Computed values

- NiAs-type ScTe [P63/mmc], (11-20) surface, 6.1 Å film: r2SCAN density of states within about 0.2 eV of the Fermi level 0.698 states/eV per atom
- BaAu3Si [I4mm], Zn substituting for Au (9-fold site), 1 in 15: r2SCAN+SOC density of states within about 0.4 eV of the Fermi level 0.387 states/eV per atom
- Al2Ga4P5As [No. 1]: GW (G0W0@r2SCAN) calculated band gap 2.32 eV
- TaNbWCo9 [No. 38], Ta_{Co}[0] center (next to 8 Co, 2 Nb, 1 Ta and 1 W), 24-atom cell: HSE06 density of states within about 0.4 eV of the Fermi level 0.484 states/eV per atom
- tetragonal Ba2CaReO6, vanadium-on-Re substitution, 1 in 4: r2SCAN substitution energy -2.76 eV
- Sc2SbBi [No. 57], Se_{Bi} center, 1 in 8: HSE06 density of states within about 0.4 eV of the Fermi level 0.230 states/eV per atom
- HfS [I41md], (110) surface, 8.3 Å film: HLE16 electron affinity 3.44 eV
- LuCuAs2(100) slab [No. 129], 7.6 Å film: mBEEF density of states within about 0.2 eV of the Fermi level 0.138 states/eV per atom
- RhPd3 [No. 221]: BEEF-vdW density of states within about 0.4 eV of the Fermi level 1.805 states/eV per atom
- SrNi12B6 [R-3m], Au substituting for Ni (3-fold site), 8.33% Au: HSE06 density of states within about 0.4 eV of the Fermi level 0.318 states/eV per atom
- YSc2S3(10-10) slab [No. 164], 12.9 Å film: LDA density of states within about 0.2 eV of the Fermi level 0.565 states/eV per atom
- Rh3Cu [No. 187], V_{Rh}[0] center (next to 3 Cu and 9 Rh), 36-atom cell: HISS (remark: doubtful: the average over energy may be far from the value at the Fermi level itself, and can even change the other way) density of states within about 0.4 eV of the Fermi level 0.871 states/eV per atom
- tetragonal rutile vanadium dioxide, Si_{O} center, 25% Si: PBEsol density of states within about 0.4 eV of the Fermi level 0.597 states/eV per atom, spin polarisation near the Fermi level 12.73 %, net spin moment of the cell 1.756 μB, largest spin moment on one atom 0.987 μB
- LaCu4Ga6 [No. 187], Pb_{Ga} center (12-fold site), 1 in 18: r2SCAN-L (remark: doubtful: it includes the strain energy of another functional's geometry) substitution energy 1.24 eV
- B11 TiAu, Rh_{Au} center, 1 in 16: r2SCAN lattice constant a 3.322 Å, lattice constant c 6.072 Å, mean distance from the doped site to its 14 nearest neighbours 2.962 Å, change in volume per atom -0.471 %
- KCu2NbSe4 [Pm], Cd substituting for Cu (site 2 of 2), 1 in 8: PET-OMat-S (machine-learned potential) substitution energy 0.38 eV
- Sr3In4Al2 [C2/m], (010) surface, 9.7 Å film: BEEF-vdW (remark: doubtful: it includes the strain energy of another functional's geometry) surface energy 0.67 J/m²
- Zr2Zn3 [Fdd2], (100) surface, 6.9 Å film: optPBE-vdW density of states within about 0.2 eV of the Fermi level 1.142 states/eV per atom
- ZnMnAsO [No. 129], V_{As}[0] center, 32-atom cell: PBEsol density of states within about 0.4 eV of the Fermi level 0.339 states/eV per atom, spin polarisation near the Fermi level -19.19 %, largest spin moment on one atom 3.881 μB
- FeCo4Ni3B4 [Amm2], Ru substituting for Co (next to 4 B, 2 Co and 9 Ni), 1 in 12: r2SCAN+rVV10 (remark: doubtful: it includes the strain energy of another functional's geometry) substitution energy 0.53 eV
- HfTiNbPd [P4mm]: PBEsol elastic constant C13 119.2 GPa, elastic constant C33 215.1 GPa, elastic constant C44 66.88 GPa, Poisson's ratio (Hill average) 0.348, longitudinal speed of sound in a polycrystal 4.668 km/s, transverse speed of sound in a polycrystal 2.254 km/s
- Y3CuAl3 [P-1], Si substituting for Al (next to 2 Al), 1 in 12: N12 substitution energy -1.25 eV
- SrMgLaIn(110) slab [No. 216], 5.6 Å film: PBEsol density of states within about 0.2 eV of the Fermi level 1.000 states/eV per atom
- Rh3Cu4 [No. 139]: LDA density of states within about 0.2 eV of the Fermi level 0.978 states/eV per atom